Simulation summary

With r2SCAN, we obtain for an O atom (bonded to 3 In; 2.70 Å from the defect) at interstitial H (charge -1; as H on metal; nearest metals In at 1.8 Å, In at 2.2 Å, In at 2.8 Å, In at 3.4 Å and In at 3.5 Å) in amorphous In2O3 (remark: such values missed their lab check; a learned potential made the glass; usually not the lowest form at this charge) an electric quadrupole coupling constant C_Q of the O-17 nucleus of 3.92 MHz and an EFG asymmetry parameter η of 0.58.
With r2SCAN, we obtain for S at the Σ17 (410) symmetric tilt grain boundary ([001] tilt axis) in fcc Cu (replacing copper 1.1 Å from the grain-boundary plane, one solute atom for every 0.79 nm²) (remark: this method missed its lab check) a segregation energy ΔE<sub>seg</sub> from a bulk Cu substitutional site (negative if bound) of -1.04 eV.
With HSE06 ΔSCF on r²SCAN+rVV10 geometries, we obtain for a Cl atom (in ClH7HfN3Si; bonded to Si; accepting an H bond from N) of the adsorbed product of the step Hf-N-H* + SiH2Cl2 → Hf-N-SiH2Cl* + HCl (earlier: HfCl4 binds at N-H and loses Cl as HCl, then NH3 replaces the grafted group's Cl with NH2, releasing HCl (three times)) on β-Si<sub>3</sub>N<sub>4</sub> (0001) with surface densities of 6.0 nm⁻² for NH<sub>2</sub> and 6.0 nm⁻² for NH (coverage = 0.67/nm2) (remark: not checked against measurements; the product may have lower forms) a chemical shift ΔE<sub>b</sub> of the chlorine 2p3/2 binding energy relative to chlorine bonded to silicon in SiH<sub>2</sub>Cl<sub>2</sub> vapour of -5.52 eV.
Calculations on the gas-phase electron-impact dissociative ionization SnClI + e⁻ → I⁺ + SnCl + 2e⁻ with ωB97M-V//ωB97X-D3(BJ) (remark: not checked against measurements) yield a thermochemical threshold at 0 K of 12.91 eV.
With RPBE//r²SCAN+rVV10, we obtain for the reaction MgCp2 → Mg(C5H5)* + C5H5* (dissociative adsorption) on unpassivated Si(100) p(2×2) surface with buckled dimers (surface supercell of 1.18 nm²) (remark: not checked against measurements) an E<sub>ads</sub> of the unreacted molecule (negative = bound) of 0.08 eV, a reaction energy from separated reactants to product of -0.27 eV and a reaction energy relative to the separated reactants, product at the best site found of -0.69 eV.
Calculations on a Ga atom (neighbours O at 1.84, 1.85, 1.86 and 1.87 Å; nearest metal Zn at 2.96 Å; 4.48 Å from the defect) at an O vacancy holding two H (charge +1; as one H on metal and a hydroxyl; the missing O was bonded to 2 In and 1 Ga; nearest metals Ga at 1.9 Å, In at 2.4 Å, In at 2.5 Å, Zn at 3.2 Å and Zn at 3.7 Å) in amorphous oxide with a metal composition of In:Ga:Zn = 5:1:6 with HSE06 on r²SCAN geometries (remark: a learned potential made the glass; this form is never the stable one in HSE06) yield a s contribution to the local spin moment in the PAW sphere of 0.004 electrons, a p spin population ρ<sub>p</sub> inside the atom's PAW sphere of 0.004 electrons and a n<sub>d</sub>↑ − n<sub>d</sub>↓ in the atom's PAW sphere of 0.001 electrons.
With LDA, we obtain for o-HfO<sub>2</sub> (Pca2₁, polar) (epitaxially strained to the (001) plane of the polar phase at -1% biaxial strain, in its own lowest-energy orientation) (remark: not checked against measurements) a relative energy (polar Pca2_1 film = 0) of 0.0 meV per formula unit.
With r²SCAN+rVV10//rev-vdW-DF2, we obtain for CH<sub>3</sub>OH* → CH<sub>2</sub>OH* + H* on Rh(211) (remark: the same calculation in rev-vdW-DF2 missed its lab check; the slab's lower magnetic state isn't used) an energy barrier for the surface reaction from the adsorbed initial state of 0.42 eV and an apparent activation energy relative to the gas-phase reactant of -0.57 eV.
Calculations on the reaction Hf(NMe2)4 → C8H23HfN4* + H* (by C-H scission; Hf(NMe2)4 = tetrakis(dimethylamido)hafnium) at a full inhibitor layer of hexamethyldisilazane (bound by SiMe3(NHSiMe3) → Si2C6H18N* + ½ H2; 2.0 per nm²) on clean (110) surface of tungsten (supercell area of 1.48 nm²) with r²SCAN+rVV10 (remark: not checked against measurements; a product has no bond to the surface, and might desorb; the inhibitors move aside, over an unknown barrier) yield an energy change of reaction from isolated reactants to adsorbed products of 0.16 eV.
Calculations on interstitial C in alpha-AlF3 [R-3c] (in the growth that favours it most, with chemical potentials relative to the elements of 0 eV for C) with r²SCAN with HSE06 band edges (remark: a lower state may be missing; an unsure finite-size correction; not checked against measurements) yield a formation energy at the VBM for charge state +3 of -3.07 eV and a formation energy at the VBM for charge state +2 of -1.39 eV.
Calculations on gaseous GaHEt2 (name: diethylhydridogallium) with B2GP-PLYP-D3(BJ)//ωB97X-D3(BJ) yield a vertical IP of 9.07 eV.
With r²SCAN+rVV10 with spin–orbit coupling, we obtain for Mn_W point defect in suspended monolayer 2H-WSe<sub>2</sub> (remark: such values missed their lab check) a trap level E<sub>t</sub> − E<sub>v</sub> (−/2−) of 1.92 eV, a trap depth E<sub>c</sub> − E<sub>t</sub> (−/2−) of -0.51 eV and a Fermi-level position of the -1/-2 charge-state transition, with the vacuum level as zero of -3.17 eV.